compound & space group & functional & result \\
\hline
orthorhombic In$_{2}$AsPS$_{6}$ & Imm2, no. 44 & HSE06 & avg. distance from As to its 4 NNs 2.170 Å \\
monoclinic ordered BeGeP$_{0.5}$Sb$_{0.5}$As & C2, no. 5 & r²SCAN & avg. distance from As to its 4 NNs 2.365 Å; avg. distance from Sb to its 4 NNs 2.516 Å \\